With r²SCAN+rVV10, we obtain for Sn3Sb2Se6 (P-3) an absorption cross section per particle volume (C_abs/V) for a small sphere immersed in water, 400 to 700 nm of 7.4 μm²/μm³ and an absorption cross section per particle volume (C_abs/V) for a small sphere immersed in water, 700 to 1350 nm of 1.6 μm²/μm³.
Calculations on AgGa3Al4 (Imm2) with r²SCAN yield an absorption cross section per particle volume (C_abs/V) for a small sphere immersed in water, 400 to 700 nm of 3.8 μm²/μm³ and an absorption cross section per particle volume (C_abs/V) for a small sphere immersed in water, 700 to 1350 nm of 1.0 μm²/μm³.
Calculations on FeNiRuAl (F-43m) with r²SCAN yield an absorption cross section per particle volume (C_abs/V) for a small sphere immersed in water, 400 to 700 nm of 10 μm²/μm³ and an absorption cross section per particle volume (C_abs/V) for a small sphere immersed in water, 700 to 1350 nm of 5.2 μm²/μm³.
Calculations on Ba3CaAl8 (R3m) with r²SCAN yield an absorption cross section per particle volume (C_abs/V) for a small sphere immersed in water, 400 to 700 nm of 16 μm²/μm³ and an absorption cross section per particle volume (C_abs/V) for a small sphere immersed in water, 700 to 1350 nm of 4.8 μm²/μm³.
With r²SCAN, we obtain for Sr6RhPt (P-31c) an absorption cross section per particle volume (C_abs/V) for a small sphere immersed in water, 400 to 700 nm of 44 μm²/μm³ and an absorption cross section per particle volume (C_abs/V) for a small sphere immersed in water, 700 to 1350 nm of 8.9 μm²/μm³.
Calculations on La2Ni3Ir (R-3m) with r²SCAN yield an absorption cross section per particle volume (C_abs/V) for a small sphere immersed in water, 400 to 700 nm of 12 μm²/μm³ and an absorption cross section per particle volume (C_abs/V) for a small sphere immersed in water, 700 to 1350 nm of 3.6 μm²/μm³.
Calculations on Hf2Ni2Rh4C (I4/mmm) with r²SCAN yield an absorption cross section per particle volume (C_abs/V) for a small sphere immersed in water, 400 to 700 nm of 9.3 μm²/μm³ and an absorption cross section per particle volume (C_abs/V) for a small sphere immersed in water, 700 to 1350 nm of 2.8 μm²/μm³.
With r²SCAN, we obtain for Y2MgZr3N6 (C2/m) an absorption cross section per particle volume (C_abs/V) for a small sphere immersed in water, 400 to 700 nm of 9.8 μm²/μm³ and an absorption cross section per particle volume (C_abs/V) for a small sphere immersed in water, 700 to 1350 nm of 32 μm²/μm³.